We ran DFT (r2SCAN) on the cubic KWO<sub>3</sub>(100) surface in Pm-3m and found that its specific surface energy is 1.12 J/m2. We ran DFT (PBE) on the CsCl-type TiOs(111) surface and found that its specific surface energy is 3.23 J/m2. When the rock salt InN(100) surface is calculated with r2SCAN+rVV10, the specific surface energy is 1.24 J/m2. We ran r2SCAN+rVV10 on the ψ-Au<sub>3</sub>In<sub>2</sub>(10-13) surface and found that its specific surface energy is 0.98 J/m2. When the (001) surface of KIr2P2 in I4/mmm is calculated with DFT (r2SCAN), the specific surface energy is 0.37 J/m2. We ran DFT (r2SCAN) on the hexagonal WB<sub>2</sub>P<sub>4</sub>(0001) surface in P6<sub>3</sub>mc (alt. termination) and found that its specific surface energy is 1.68 J/m2. We ran r2SCAN+rVV10 on the trigonal TlHfSe<sub>2</sub>(0001) surface in P3m1 and found that its specific surface energy is 0.29 J/m2. We ran DFT (r2SCAN) on a (111)-oriented surface of famatinite (Cu<sub>3</sub>SbS<sub>4</sub>) and found that its specific surface energy is 0.34 J/m2.